DFT results

Within RPBE on rescaled r²SCAN geometries, a free-standing (110) nanofilm (thickness 1.39 nm) of copper [Fm-3m, No. 225] (11 ML, T = 300 K, I ∥ [1-10]) (remark: not checked against measurements) is found to have a ballistic Landauer conductance per width of 20.8 G₀/nm, a ballistic Landauer conductance per cross-sectional area G/A of 1.13 ×10¹⁵ S/m², a (G_bal/A)/(G_bal/A)_bulk of 1.01 and an electrical conductivity normalized to the bulk value for the same constant relaxation time of 1.01.
Within hybrid DFT (HSE06), monoclinic (P21/c) Hf0.5Zr0.5O2 with Gd on 12.5% of the cation sites, Ge on 6.25% of the cation sites and compensating vacancies on 3.12% of the O sites (stress-free, one quasi-random Hf13Zr13Gd4Ge2O62 cell) (remark: not checked against measurements; the cell is held, and may deform if free) is found to have an orientationally averaged ε∞ of 4.25.
Within scalar-relativistic Hartree-Fock, an isolated pair of neutral Al and Te atoms (lowest electronic state found, head-on collision, by centre-of-mass energy) (remark: not checked against measurements) is found to have a closest-approach distance at 1000 eV of 0.546 Å and a closest-approach distance at 3000 eV of 0.3672 Å.
Within r²SCAN on r²SCAN+rVV10 geometries, an O atom (in C5HF6O2; bonded to C, and to 3 Mo of the surface; one of 2 alike) of reacted hexafluoroacetylacetone (enol) (split into C5HF6O2 (on Mo) and H (on O)) on Mo(110) with one threefold-site O atom per two top-layer Mo atoms (2×1 periodicity) (adsorbed at an areal density of 0.89/nm²) (remark: other products may be lower) is found to have a Bader atomic charge q(O) in the electronic ground state of -1.21 e, a Bader charge of O with the core hole (hole charge included) of -0.78 e, a Bader electrons gained by the adsorbate upon core-hole creation (overestimates the charge transfer) of 0.78 and an initial-state O 1s CLS range over like atoms (max − min) of 0.09 eV.